Q: What does GGA-PBEsol give for Fe6PtCo in P4/mmm (-1.5% biaxial strain in the (110) plane)?
A: The lattice strain Δd/d_0 of the (110) planes is 2.006 %.

Task: estimate the GGA-PBE result for rutile SnO₂ in P4₂/mnm ((110)-plane biaxial strain: -1.2%).
Answer: lattice strain Δd/d_0 of the (110) planes 0.434 %